Computed values

LaOI (space group P4/nmm)
functional: PBEsol's harmonic phonons
zero-point renormalization of the band gap at fixed lattice parameters: -214 meV
ΔE$_g$(300 K) at fixed lattice parameters: -349 meV

NaGeB$_3$ (space group R-3m, no. 166)
functional: PBEsol's harmonic phonons
zero-point renormalization of the band gap at fixed lattice parameters: -190 meV
ΔE$_g$(300 K) at fixed lattice parameters: -256 meV